PBE0-D3(BJ)/SMD//B3LYP-D4 run on aqueous reaction H2O + H6O10Si6 (SMILES O[Si]12O[SiH]3O[SiH]4O[SiH](O3)O[SiH](O[SiH](O4)O1)O2) → H8O11Si6 (SMILES O[SiH]1O[SiH]2O[SiH](O1)O[SiH]1O[SiH](O2)O[Si](O)(O)O1), undissociated molecules at 1 mol/L in pure water, no explicit solvent (remark: checked against only a few measurements) finished: Gibbs energy of reaction at 25 °C = 9.9 kJ/mol